DFT results

Formula	Symmetry	Case	Method	N Bader charge averaged over 3 atoms located 1.7 Å from the center of the defect [e]	Ga Bader charge averaged over 3 atoms located 2.3 Å from the center of the defect [e]	Ga Bader charge averaged over 3 atoms located 2.6 Å from the center of the defect [e]	N Bader charge averaged over 3 atoms located 3.0 Å from the center of the defect [e]	N Bader charge averaged over 3 atoms located 3.4 Å from the center of the defect [e]	Ga Bader charge averaged over 2 atoms located 3.8 Å from the center of the defect [e]
wurtzite GaN	P63mc	Be_i center, charge state +2	r²SCAN	-1.84	1.58	1.60	-1.61	-1.60	1.62